Computed values

1. Σ5(310) copper grain boundary with carbon occupying interstitial position 2: LDA (CP2K, on a learned potential's structure, mesh ang: 28, transmission mesh ang: 130) specific resistance 0.614 fΩ m²
2. model 2 of the Σ5(310) boundary in copper: r²SCAN (our DFT code, on a learned potential's structure, cutoff ev: 550, lead ang: 30, mesh ang: 40, transmission mesh ang: 220) specific resistance 0.206 fΩ m²
3. Ru (10-13) grain boundary with C at interstitial site 1: r²SCAN (our DFT code, on a learned potential's structure, mesh ang: 28, transmission mesh ang: 130) specific resistance 0.383 fΩ m²
4. a Σ3(112) grain boundary in Mo with its roomy atom taken out, in a 2-fold cell: LDA (CP2K, on a learned potential's structure, grid ry: 600, mesh ang: 29, transmission mesh ang: 130) specific resistance 0.889 fΩ m²
5. O-doped Cu Σ5(100) twist GB (interstitial site 1): LDA (CP2K, on a learned potential's structure) specific resistance 0.466 fΩ m²
6. Ru (10-12) GB with O at interstitial sites 1 and 3 as well as the large-volume substitutional site: r²SCAN (our DFT code, on a learned potential's structure) specific resistance 1.504 fΩ m²
7. Ru (21-30) grain boundary (structure 2): LDA (CP2K, on a learned potential's structure, mesh ang: 28, transmission mesh ang: 130) specific resistance 1.040 fΩ m²
8. Mo Σ9(114) GB doped with S at both interstitial site 1 and the tight substitutional site: r²SCAN (CP2K, on a learned potential's structure, mesh ang: 28, transmission mesh ang: 130) specific resistance 1.274 fΩ m²